| Formula | System | Functional | Remark | Result |
|---|---|---|---|---|
| In atom dissolved interstitially in amorphous Ta2O5 | averaged over the lowest-energy site in each cell | PBEsol on r²SCAN geometries | not checked against measurements; a learned potential made the glass | transition level above valence band (+3/+1) 2.00 eV |
| P42/nmc Hf0.5Zr0.5O2 containing 6.25 cation% Y, 6.25 cation% Ga and compensating vacancies on 3.12% of O sites | zero stress, one Hf14Zr14Y2Ga2O62 special quasirandom structure (SQS) | DFT-HSE06 | not checked against measurements; the tetragonal cell is distorted, and is tetragonal only on average | calculated band gap (counting any defect levels) 5.69 eV |
| vacuum-separated Hf0.5Zr0.5O2 (001) slab containing 12 cation planes and constructed from the non-centrosymmetric orthorhombic structure (space group Pca2_1) | polar axis along c, alternating Hf and Zr planes, 2 H2O adsorbed on each surface and 1 H⁺ transferred from the positive to the negative surface per 26 Å² cell | PBEsol on r²SCAN+rVV10 geometries | not checked against measurements | surface energy (mean of both faces, relative to the crystal and free H2O at 0 K) -0.29 J/m2; energy relative to the bulk monoclinic (P21/c) phase and free H2O at 0 K 16.1 meV per cation; energy of the crystal that it was cut from relative to the bulk monoclinic (P21/c) phase 55.8 meV per cation |
| amorphous InGaZnO4 cooled from the melt at 3 K/ps | Ga atom (bonded to 5 O; 3.41 Å from the defect) at an O vacancy holding one H (charge -1; as H on metal; the missing O was bonded to 1 In, 1 Ga and 1 Zn; nearest metals In at 1.7 Å, Ga at 1.8 Å, Zn at 2.1 Å, Zn at 2.8 Å and Ga at 3.1 Å) | LAK on r²SCAN geometries | such values missed their lab check; a learned potential made the glass; metals trap two of the electrons, and in HSE06 such forms are almost never as stable as charge +1 | quadrupole coupling C_Q of ⁷¹Ga -18.6 MHz |